Calculated properties

[rev-vdW-DF2] Si(111) with a full monolayer of H in on-top sites, band of the N-C stretch of CH2 bonded to C and N (mixed with the N-C stretch of CH3 bonded to N; skeletal bend at Hf bonded to three N and Si; 3 modes per cell) at the reacting site after the step Si-H* + Hf(NEtMe)4 → Si-Hf(NEtMe)3* + HNEtMe, in-plane cell area of 1.2 nm² (remark: the product may have lower forms): mean harmonic wavenumber weighted by IR intensity = 1146 1/cm
[r2SCAN+rVV10] a-SiO₂ surface at a coverage of 4.1 OH/nm², band of the antisymmetric C-H stretch of CH2 bonded to C and Si (mixed with the antisymmetric C-H stretch of CH2 bonded to two C; one mode per cell) at the reacting site after the step O-H* + Si(nPr)Cl3 → O-Si(nPr)Cl2* + HCl, in-plane cell area of 1.5 nm² (remark: such values missed their lab check in r2SCAN+rVV10; one small patch, and a learned potential made the glass; the product may have lower forms): harmonic wavenumber = 3058 1/cm, anharmonic wavenumber estimated from a Morse potential = 2929 1/cm, harmonic band position after H → D exchange = 2263 1/cm
[PBEsol at r2SCAN's lattice] 4H-SiC, complex formed by the Si vacancy and a C antisite on the Si site (V_Si–C_Si), 4H polytype, charge -1, Cs symmetry, local vibrational mode: the 2nd highest of 3, in a phonon gap (remark: its lab check passed, but had no case like this; the ground state's spin is unsure): harmonic wavenumber = 703 1/cm
[r2SCAN+rVV10] NH₂/NH-terminated β-Si₃N₄(0001) (6.0 NH₂ nm⁻², 6.0 NH nm⁻²), band of the antisymmetric Si-N stretch of NH bonded to two Si (one mode per cell) at the reacting site after the step N-H* + SiMe2(NMe2)2 → N-SiMe(NMe2)2* + CH4, in-plane cell area of 1.5 nm² (remark: such values missed their lab check in r2SCAN+rVV10; the product may have lower forms): harmonic wavenumber = 943 1/cm
[rev-vdW-DF2] Ge(100)-(2×1), with one OH and one H on each dimer, and every OH on the same side of the row, band of the skeletal bend at Hf bonded to three N and O (mixed with the motion of the slab's own bonds; Hf-O stretch of O bonded to Ge and Hf; one mode per cell) at the reacting site after the step O-H* + Hf(NEtMe)4 → O-Hf(NEtMe)3* + HNEtMe, 1.3 nm² cell (remark: the product may have lower forms): harmonic wavenumber = 312 1/cm
[DFT (PBEsol)] AlN(10-10), with one NH2 on each top Al and one H on each top N, band of the C-H stretch of CH2 bonded to C and N (the highest in wavenumber of 3 such; one mode per cell) at the reacting site after the step N-H* + Hf(NEtMe)4 → N-Hf(NEtMe)3* + HNEtMe, 0.9 nm² cell (remark: the product may have lower forms): harmonic wavenumber = 2939 1/cm
[RPBE at r2SCAN's lattice] monoclinic HfO₂ (P2₁/c, No. 14), complex formed by Hf-site Sr and O-site N (Sr_Hf–N_O), charge +2, at a 3-fold site of O, C1 symmetry, local vibrational mode: the 2nd highest of 2 (remark: its lab check passed, but had no case like this): harmonic mode frequency ω (96-site supercell, Brillouin zone sampled at one point) = 822 1/cm
[r2SCAN+rVV10] clean AlAs(110), band of the bend of AsH bonded to three Al (the lower in wavenumber of 2 such; one mode per cell) at the reacting site after the step AsH2C(CH3)3(g) → AsHC(CH3)3* + H* (at two bonded surface atoms (bare Al and bare As)), 1.4 nm² cell (remark: the product may have lower forms): harmonic wavenumber = 528 1/cm, harmonic band position after H → D exchange = 376 1/cm
[PBEsol at r2SCAN's lattice] alpha-Al2O3 (R-3c), Ge on Al's site next to interstitial H, charge -2, C3 symmetry, local vibrational mode: the highest of 2, mainly a stretch of Ge-H (remark: rough, as the stretch pulls hard on its neighbours): harmonic wavenumber = 2335 1/cm
[rev-vdW-DF2] clean (111) surface of copper, band of the skeletal bend at CH bonded to two C (mixed with the skeletal bend at CH bonded to two C and Cu; the 4th highest in wavenumber of 5 such; one mode per cell) at the reacting site after the step aniline → NHPh* + H* (aniline dissociates at a bond to H), in-plane cell area of 0.9 nm² (remark: such values missed their lab check in r2SCAN+rVV10; the product may have lower forms): harmonic wavenumber = 607 1/cm
[rev-vdW-DF2] Pt(111), with a quarter layer of O in fcc hollows (2×2), band of the antisymmetric Pt-O stretch of O bonded to three Pt (8 modes per cell), in-plane cell area of 1.1 nm² (remark: such values missed their lab check in r2SCAN+rVV10): mean harmonic wavenumber weighted by IR intensity = 397 1/cm
[ωB97X-D3(BJ)] gaseous FeOF2, name: difluorooxoiron: harmonic vibrational frequency of mode 1 of 6 (ascending order) = 157 1/cm, harmonic vibrational frequency of mode 2 of 6 (ascending order) = 203 1/cm, harmonic vibrational frequency of mode 3 of 6 (ascending order) = 229 1/cm, harmonic vibrational frequency of mode 4 of 6 (ascending order) = 651 1/cm, harmonic vibrational frequency of mode 5 of 6 (ascending order) = 786 1/cm, harmonic vibrational frequency of mode 6 of 6 (ascending order) = 976 1/cm